Calculated properties

DFT-r2SCAN gives an In atom (bonded to 6 O; to 5 O without the defect; 2.49 Å from the defect) at an O vacancy (charge +2; the missing O was bonded to 2 In and 2 Ga; nearest metals Ga at 2.0 Å, Ga at 2.3 Å, In at 2.5 Å, In at 2.5 Å and Ga at 3.0 Å) in a-InGaZnO4 obtained at a quenching rate of 3 K ps⁻¹ (remark: not checked against measurements; a learned potential made the glass; without the cell's charged background, about 0.2 eV higher per unit of positive charge; with the core hole its sign may differ) an initial-state In 1s core-level binding energy shift relative to the In average in the defect-free film of 0.21 eV and an initial-state In 1s core-level binding energy shift relative to the same atom in the defect-free structure of 0.48 eV.